Formula	Space group	System	measured	Theory	Remark	Result
orthorhombic InLuO3	Pnma, no. 62	-	InLuO3 (P63cm): density 8.3 g/cm³	HSE06 hybrid DFT	-	a 5.710 Å; unit-cell parameter b 8.187 Å; c 5.405 Å; density 8.879 g/cm3; nearest-neighbor distance averaged over all atoms 2.139 Å; minimum interatomic distance 2.111 Å
monoclinic W2S2SeTe	Cm, no. 8	-	-	N12-SX	-	computed E_gap 1.37 eV
orthorhombic FeLa3C3 (110) surface	Cmcm, no. 63	13.4 Å film	-	HSE06 hybrid DFT	-	D(E) averaged from about 0.2 eV below to about 0.2 eV above EF 0.231 states/eV per atom; DOS spin polarization near EF 28.09 %; maximum local spin moment 1.825 μ_B
trigonal ZnCaO2	P3_121, no. 152	Ag substitutional on Zn (Ag_Zn), 1 in 9	-	HSE06 hybrid DFT	-	computed largest gap near EF 2.205 eV; computed energy gap between occupied and unoccupied states 1.462 eV; net spin magnetic moment per cell 1 μ_B; maximum local spin moment 0.374 μ_B
tetragonal PdBa3O4	I4/mmm, no. 139	-	-	TASK	-	strong-absorption onset (α = 10 μm⁻¹) 3.805 eV; optical reflectivity at a wavelength of 589 nm 14.23 %; RI at 589 nm 2.211; extinction coefficient κ (λ = 589 nm) 0.000; RI at 193 nm 1.779; extinction coefficient κ (λ = 193 nm) 0.939
VP4	-	(001) surface slab, about 8 Å thick, with As for the outermost P	-	BLYP	doubtful: this method may have relaxed the cell to another structure than the given one	work function Φ 4.69 eV
tetragonal TiGeO4	I4_1/a, no. 88	-	-	PBEsol+DMFT	-	largest long-lived d-shell local moment in the paramagnetic state 0.000 μ_B; instantaneous d-shell moment (maximum over sites) 1.157 μ_B
tetragonal Zn4CaSi3	P4/mmm, no. 123	As substitutional on Si (As_Si) (5-fold site), 16.7% As	-	DFT-LDA	-	D(E) averaged from about 0.4 eV below to about 0.4 eV above EF 0.221 states/eV per atom